{"compound": "substrate-free ZrO2 film 6 cation layers thick, cut parallel to the (001) plane of the antipolar Pbca crystal", "system": "indexed in a 10.1 × 5.3 × 5.1 Å basis, double-sided HF adsorption, 2 per side per 53 Å² cell", "method": "PBEsol on r2SCAN+rVV10 geometries", "remark": "not checked against measurements; the bare film is only metastable", "binding energy per adsorbed HF relative to the pristine film (negative for favorable binding) [eV]": -2.552}
{"compound": "polar o-phase (Pca21) Hf0.5Zr0.5O2 (101) film with 4 layers of metal ions and vacuum on both sides", "system": "c-axis polarization, plane-by-plane Hf/Zr alternation, 1 extra F⁻ on the + surface and as many F in place of O on the − surface per 37 Å² cell", "method": "HSE06 on r2SCAN+rVV10 geometries", "remark": "not checked against measurements; the bare film is only metastable", "reaction energy per pair of surface charges added to the bare film, consuming HF and releasing H2O (negative = favorable) [eV]": -3.547, "ΔIP vs. bare film (bulk VBM reference, mean of both surfaces) [eV]": 1.33}
{"compound": "polar o-phase (Pca21) HfO2 (010) film with 6 layers of metal ions and vacuum on both sides", "system": "c-axis polarization, 1 NH3 added to each side of the slab, in-plane cell area 26 Å²", "method": "r2SCAN on r2SCAN+rVV10 geometries", "remark": "not checked against measurements; the bare film is only metastable", "binding energy per adsorbed NH3 relative to the pristine film (negative for favorable binding) [eV]": -1.595}
{"compound": "isolated AlN(0001) slab of 6 cation planes built from the P6_3mc wurtzite phase", "system": "2×2 periodicity, ion pairs adsorbed at 3 per 33 Å², OH⁻ on the positive side and H⁺ on the negative side", "method": "PBEsol on r2SCAN+rVV10 geometries", "remark": "not checked against measurements; the bare film is only metastable", "energy of reaction of the pristine film with H2O, per charge pair formed on its faces (negative if exothermic) [eV]": -5.161}